Computed values

Calculations on the reaction Ru(chd)(CO)3* → Ru(chd)(CO)2* + CO* on Ru(10-15) precovered with 1.2 chd per nm² (1.69 nm² cell, chd: 1,3-cyclohexadiene) with harmonic transition-state theory on optB88-vdW//rev-vdW-DF2 (remark: the same calculation in rev-vdW-DF2 missed its lab check on clean surfaces' barriers; an adsorbed state may be short-lived; may be too fast, as any rise to the separated fragments isn't counted) yield a decadic logarithm of the forward rate coefficient in s⁻¹ at 200 °C of 8.6, a decadic logarithm of the forward rate coefficient in s⁻¹ at 300 °C of 9.2 and a decadic logarithm of the forward rate coefficient in s⁻¹ at 400 °C of 9.5.

With harmonic transition-state theory on optB88-vdW//rev-vdW-DF2, we obtain for the reaction RuCl* → Ru* + Cl* on Ru/Si-terminated CsCl-type RuSi(110) precovered with 14.4 Si per nm² (lateral cell area: 0.97 nm²) (remark: the same calculation in rev-vdW-DF2 missed its lab check on clean surfaces' barriers; an adsorbed state may be short-lived; the surface itself rearranges) a decadic logarithm of the forward rate coefficient in s⁻¹ at 200 °C of 12.1, a decadic logarithm of the forward rate coefficient in s⁻¹ at 300 °C of 12.2 and a decadic logarithm of the forward rate coefficient in s⁻¹ at 400 °C of 12.2.

Calculations on CH3C(CH2)NH2* → CH3C(CH)NH2* + H* on Al/Cu-terminated θ-CuAl2(101) with harmonic transition-state theory on rev-vdW-DF2 (remark: this method missed its lab check on barriers) yield a decadic logarithm of the forward rate coefficient in s⁻¹ at 200 °C of 2.6, a decadic logarithm of the forward rate coefficient in s⁻¹ at 300 °C of 4.5, a decadic logarithm of the forward rate coefficient in s⁻¹ at 400 °C of 5.8, a lg(k_rev/s⁻¹) at 300 °C, site-normalised, unit coverages of 4.2 and a log₁₀ of the surface reaction probability per collision from the gas phase at 300 °C of -4.4.

With harmonic transition-state theory on rev-vdW-DF2, we obtain for the reaction SiIN(C(CH3)(NCH3))(CH3)* → SiN(C(CH3)(NCH3))(CH3)* + I* on Co/Si-terminated CoSi2(110) (remark: this method missed its lab check on barriers; the barrier may be too low, as DFT didn't follow the whole path) a decadic logarithm of the forward rate coefficient in s⁻¹ at 200 °C of 9.3, a decadic logarithm of the forward rate coefficient in s⁻¹ at 300 °C of 9.8, a decadic logarithm of the forward rate coefficient in s⁻¹ at 400 °C of 10.2 and a lg(k_rev/s⁻¹) at 300 °C, site-normalised, unit coverages of 2.5.